{"compound": "Sr2CaAu", "space_group": "Cmcm, orthorhombic", "method": "DFT-PBEsol", "electronic DOS in a window of about ±0.4 eV centered on the Fermi energy [states/eV per atom]": 0.965}
{"compound": "CaLaCd2", "space_group": "Fm-3m, cubic", "system": "Sc on the Ca site (Sc_Ca), with 12.5% scandium", "method": "DFT-PBEsol", "electronic DOS in a window of about ±0.4 eV centered on the Fermi energy [states/eV per atom]": 0.761}
{"compound": "Ti2S3", "space_group": "P-31c, trigonal", "system": "neutral vacant S site (Va_S), 40-atom simulation cell", "method": "hybrid DFT (HSE06)", "electronic DOS in a window of about ±0.4 eV centered on the Fermi energy [states/eV per atom]": 0.395}
{"compound": "Ta3Si5C8", "space_group": "P3m1", "system": "Ge substituting for C (site 3 of 8), 12.5% Ge", "method": "SCAN", "electronic DOS in a window of about ±0.4 eV centered on the Fermi energy [states/eV per atom]": 0.302}
{"compound": "rock-salt HfN", "system": "Ag on the Hf site (Ag_Hf), substituted fraction x = 1/27", "method": "rev-vdW-DF2", "remark": "doubtful", "electronic DOS in a window of about ±0.4 eV centered on the Fermi energy [states/eV per atom]": 0.260}
{"compound": "Nb4Co3Ir", "space_group": "Pm, monoclinic", "method": "DFT (r2SCAN)", "electronic DOS in a window of about ±0.4 eV centered on the Fermi energy [states/eV per atom]": 0.734}
{"compound": "Ba2NiO4", "space_group": "I4/mmm, tetragonal", "system": "K on the Ba site (K_Ba), with 25% potassium", "method": "DFT-PBEsol", "electronic DOS in a window of about ±0.4 eV centered on the Fermi energy [states/eV per atom]": 0.885, "near-EF spin polarization [%]": -48.67, "net spin magnetization integrated over the cell [μB]": 2.702, "maximum local spin moment [μB]": 0.555}
{"compound": "BaAuAl2Ge", "space_group": "I4mm", "system": "Si substituting for Ge, 1 in 5", "method": "DFT (r2SCAN)", "electronic DOS in a window of about ±0.4 eV centered on the Fermi energy [states/eV per atom]": 0.301}
{"compound": "Hf2Si", "space_group": "I4/mcm, tetragonal", "system": "Y on the Hf site (Y_Hf), substituted fraction x = 1/16", "method": "DFT-PBEsol", "electronic DOS in a window of about ±0.4 eV centered on the Fermi energy [states/eV per atom]": 0.561}
{"compound": "TaNb6In", "space_group": "Pm-3", "system": "neutral N interstitial, 32-atom cell", "method": "SOGGA", "electronic DOS in a window of about ±0.4 eV centered on the Fermi energy [states/eV per atom]": 0.888}
{"compound": "BaLaNiRuO6", "space_group": "I-4, tetragonal", "system": "Fe on the Ru site (Fe_Ru), substituted fraction x = 1/4", "method": "DFT-PBEsol", "remark": "doubtful: the moment doesn't fit the electron count, so bands are partly filled on this k-mesh", "electronic DOS in a window of about ±0.4 eV centered on the Fermi energy [states/eV per atom]": 0.379, "near-EF spin polarization [%]": 2.97, "net spin magnetization integrated over the cell [μB]": 19.4, "maximum local spin moment [μB]": 2.506}
{"compound": "Y2PdGe2", "space_group": "P4/mbm, tetragonal", "system": "neutral Pd-on-Ge antisite (Pd_Ge), 30-atom simulation cell", "method": "DFT (r2SCAN)", "electronic DOS in a window of about ±0.4 eV centered on the Fermi energy [states/eV per atom]": 0.550}